First-principles data

- Mn2CoSi (Pmmm): DFT (r2SCAN) CIE L* 75, color coordinate a* -1, CIELAB b* 0.00, CIELAB chroma 1
- orthorhombic Au3YLa (Cmcm, No. 63): DFT (r2SCAN) interband part of Im ε(ω) at a photon energy of 0.5 eV 70, interband part of Im ε(ω) at a photon energy of 0.75 eV 51, interband part of Im ε(ω) at a photon energy of 1 eV 43, interband part of Im ε(ω) at a photon energy of 1.25 eV 30, interband part of Im ε(ω) at a photon energy of 1.5 eV 23, interband part of Im ε(ω) at a photon energy of 2 eV 9.7
- MnFeSi (P-62m): DFT (r2SCAN) unscreened Drude ħω_p 3.29 eV, lowest of the three principal unscreened plasma energies 2.89 eV, lowest plasmon excitation energy 20.82 eV, opaque-surface solar absorptance α_sol 45 %, visible light transmittance of a 10 nm film 19 %, hyperbolic bandwidth 0.00 eV
- CaIrInSn (C2/m): DFT (r2SCAN) density of states at the Fermi level with spin-orbit coupling 0.41 per eV per atom
- tetragonal IrFe3Sr4O12 (P4/m, No. 83): r2SCAN+U single-crystal elastic constant C11 277 GPa, single-crystal elastic constant C12 86.8 GPa, single-crystal elastic constant C13 114 GPa, single-crystal elastic constant C33 263 GPa, single-crystal elastic constant C44 81.4 GPa, single-crystal elastic constant C66 86.6 GPa
- CeCoAl (C2/m): DFT (r2SCAN) single-crystal elastic constant C46 0.8 GPa
- niccolite (NiAs): DFT (r2SCAN) (remark: metallic, and in good metals electrons carry most of the heat) Pugh's ratio B/G 2.58, longitudinal elastic wave velocity (v_l) 5.35 km/s, transverse acoustic velocity 2.71 km/s, mean acoustic wave velocity 3.03 km/s, Debye characteristic temperature 374 K, κ_L,min 1.0 W/mK
- monoclinic PdHg2Tl2Cl8 (C2/m, No. 12): GW (G0W0 from r2SCAN) theoretical bandgap energy 3.7 eV
- CaRh2GaP (I4mm): DFT (r2SCAN) formation energy from the elements -1.0 eV atom⁻¹
- tetragonal Ir2RhMn (I4/mmm, No. 139): DFT (r2SCAN) absorption cross section per unit volume of a small sphere in water from 400 to 700 nm 8.4 μm²/μm³, absorption cross section per unit volume of a small sphere in water from 700 to 1350 nm 2.5 μm²/μm³
- orthorhombic InNiMg (Pnma, No. 62): DFT (r2SCAN) hyperbolic bandwidth 0.00 eV, mean imaginary part of the interband dielectric function from 800 to 2500 nm 36
- monoclinic Ac2YCs3O6 (C2/m, No. 12): r2SCAN shifted to the HSE06 gap RI (long-wavelength limit) 1.89, optical dielectric constant 3.59, n(589 nm) 1.93, double refraction at long wavelengths 0.043, birefringence Δn at 589 nm 0.046, Abbe no. 36
- rhombohedral PuTlNa2I6 (R3, No. 146): r2SCAN+rVV10 formation energy from the elements -1.3 eV atom⁻¹
- monoclinic Zn2AuZr2 (C2/m, No. 12): DFT (r2SCAN) plasma frequency 3.11 eV, root mean square (RMS) electron velocity on the Fermi surface 3.00 ×10⁵ m/s, bulk resistivity × electron mean free path 16.3 ×10⁻¹⁶ Ω m², lowest plasma frequency ω_p 2.60 eV, maximum Drude plasma frequency 3.61 eV, product of bulk resistivity and mean free path (ρ_0λ) along the optimal axis 12.5 ×10⁻¹⁶ Ω m²
- rhombohedral Y8C3OSe3 (R-3m, No. 166): DFT (r2SCAN) mean Bader basin volume V_Bader of Y 16.5 Å3, mean Bader basin volume V_Bader of C 22.9 Å3, mean Bader basin volume V_Bader of O 16.5 Å3, mean Bader basin volume V_Bader of Se 30.4 Å3
- orthorhombic Pd3Rh2Fe3 (Pmmm, No. 47): DFT (r2SCAN) single-crystal elastic constant C11 248 GPa, single-crystal elastic constant C12 129 GPa, single-crystal elastic constant C13 186 GPa, single-crystal elastic constant C22 260 GPa, single-crystal elastic constant C23 177 GPa, single-crystal elastic constant C33 236 GPa
- orthorhombic HfSrF6 (Cmme, No. 67): DFT (r2SCAN) principal component of the electric field gradient at the strontium site 5.01 ×10²¹ V/m², Sr-site field-gradient asymmetry parameter 0.33, Sr quadrupolar coupling magnitude 37.0 MHz, Sr NQR frequency ν_NQR (highest line) 6.11 MHz, principal component of the electric field gradient at the hafnium site 21.2 ×10²¹ V/m², Hf-site field-gradient asymmetry parameter 0.06
- monoclinic MoWV (Cm, No. 8): DFT (r2SCAN) mean Bader effective charge Q_B of V 0.74 e, mean Bader effective charge Q_B of W -0.50 e, mean Bader effective charge Q_B of Mo -0.25 e
- orthorhombic AlNbZr2 (Cmcm, No. 63): DFT (r2SCAN) formation energy from the elements -0.3 eV atom⁻¹
- tetragonal PtFe2CrN (P4/mmm, No. 123): DFT (r2SCAN) mean Bader basin volume V_Bader of Cr 9.4 Å3, mean Bader basin volume V_Bader of Fe 9.8 Å3, mean Bader basin volume V_Bader of Pt 21.4 Å3, mean Bader basin volume V_Bader of N 8.8 Å3
- Zr2CoNi6 (C2/m): DFT (r2SCAN) plasma frequency 3.24 eV, root mean square (RMS) electron velocity on the Fermi surface 2.51 ×10⁵ m/s, bulk resistivity × electron mean free path 13.0 ×10⁻¹⁶ Ω m², lowest plasma frequency ω_p 2.96 eV, maximum Drude plasma frequency 3.62 eV, product of bulk resistivity and mean free path (ρ_0λ) along the optimal axis 10.7 ×10⁻¹⁶ Ω m²
- LiTlPtO4 (Imma): DFT (r2SCAN) splitting of the top two valence bands 0.10 eV
- tetragonal RuMoVNb (P4mm, No. 99): DFT (r2SCAN) niobium 4d density of states at the Fermi energy per eV per niobium atom 0.33, vanadium 3d density of states at the Fermi energy per eV per vanadium atom 0.50, molybdenum 4d density of states at the Fermi energy per eV per molybdenum atom 0.22, ruthenium 4d density of states at the Fermi energy per eV per ruthenium atom 0.31
- rhombohedral Au2Ca4Ge (R-3m, No. 166): DFT (r2SCAN) principal component of the electric field gradient at the germanium site 1.83 ×10²¹ V/m², Ge-site field-gradient asymmetry parameter 0.00, Ge quadrupolar coupling magnitude 8.69 MHz, Ge NQR frequency ν_NQR (highest line) 1.45 MHz